{"compound": "HoTe₂Tl", "space_group": "R3̄m, #166", "method": "r2SCAN+rVV10", "upper limit of the phonon spectrum [1/cm]": 161, "highest LO phonon frequency at Γ [1/cm]": 161, "arithmetic mean of the phonon frequencies [1/cm]": 82, "θ_D (from mean phonon frequency) [K]": 157, "largest gap in the phonon spectrum [1/cm]": 0, "zero-point vibrational energy [meV atom⁻¹]": 15.3}
{"compound": "Ga₂O₇Si₂", "space_group": "P2₁/c, #14", "method": "r2SCAN", "upper limit of the phonon spectrum [1/cm]": 1236, "highest LO phonon frequency at Γ [1/cm]": 1236, "arithmetic mean of the phonon frequencies [1/cm]": 486, "θ_D (from mean phonon frequency) [K]": 933, "largest gap in the phonon spectrum [1/cm]": 93, "zero-point vibrational energy [meV atom⁻¹]": 90.4}
{"compound": "zinc gallium sulfide", "space_group": "P4̄2m, #111", "method": "r2SCAN", "upper limit of the phonon spectrum [1/cm]": 398, "highest LO phonon frequency at Γ [1/cm]": 392, "arithmetic mean of the phonon frequencies [1/cm]": 228, "θ_D (from mean phonon frequency) [K]": 437, "largest gap in the phonon spectrum [1/cm]": 36, "zero-point vibrational energy [meV atom⁻¹]": 42.4}
{"compound": "La2MgPtO6", "space_group": "P21/c", "method": "r2SCAN", "upper limit of the phonon spectrum [1/cm]": 682, "highest LO phonon frequency at Γ [1/cm]": 676, "arithmetic mean of the phonon frequencies [1/cm]": 327, "θ_D (from mean phonon frequency) [K]": 627, "largest gap in the phonon spectrum [1/cm]": 55, "zero-point vibrational energy [meV atom⁻¹]": 60.8}